With r2SCAN, we obtain for the recoil ejection of SiCl from the surface of HCl/Si(100) at a coverage of 3.4 HCl per nm² (starting from the clean p(2×2) buckled-dimer surface) (kick along the outward normal to the group SiCl as a whole, which has 3 Si-Si bonds to the surface and whose Si lies 1.95 Å below the highest atom, 1.18 nm² cell at 0 K) (remark: Bader's method divides the host's own bonds unreliably) a net Bader charge of the kicked silicon atom prior to recoil of 0.63 e and an average QTAIM charge of the Si atoms directly bonded to it before the impulse of 0.25 e.